## PuPtGeH (P$\bar{6}$m2)
r2SCAN meta-GGA results
net magnetization: 0.00 μB per atom

## LiInTeSe (I2$_{1}$2$_{1}$2$_{1}$)
r²SCAN+rVV10 shifted to the HSE06 gap results
zero-frequency electronic refractive index: 2.48
electronic contribution to the dielectric constant: 6.14
real part of the complex refractive index at 589 nm: 2.74
optical birefringence (λ → ∞): 0.030
birefringence at 589 nm: 0.043
E$_{onset}$ (direct absorption, α = 1/μm): 2.42 eV

## CaNi$_{2}$Ir$_{3}$ (P6/mmm)
r2SCAN meta-GGA results
width of the hyperbolic region: 0.00 eV
⟨ε$_{2}$^inter⟩ (800–2500 nm): 58

## AcCd (Pm$\bar{3}$m)
r2SCAN meta-GGA results
average Ac Bader charge: 1.24 e
average Cd Bader charge: -1.24 e

## LaMg$_{4}$In$_{2}$ (P4$_{2}$/mnm)
r2SCAN meta-GGA results
electron occupation of the 5p subshell per indium atom: 3.4
occupied In 5p band centre relative to E$_{F}$: -1.95 eV

## Ni$_{4}$CuAl$_{2}$ (P2$_{1}$/m)
r2SCAN meta-GGA results
ε″ (interband, 0.5 eV): 76
ε″ (interband, 0.75 eV): 40
ε″ (interband, 1 eV): 30
ε″ (interband, 1.25 eV): 26
ε″ (interband, 1.5 eV): 22
ε″ (interband, 2 eV): 17

## Sc$_{2}$MgRh$_{4}$In (P4/mmm)
r2SCAN meta-GGA results
ε″ (interband, 3 eV): 9.4
ε″ (interband, 5 eV): 10

## AuBi$_{2}$ (P$\bar{3}$m1)
r²SCAN+rVV10 results
small-sphere absorption in water over the 400–700 nm range: 7.7 μm²/μm³
small-sphere absorption in water over the 700–1350 nm range: 1.5 μm²/μm³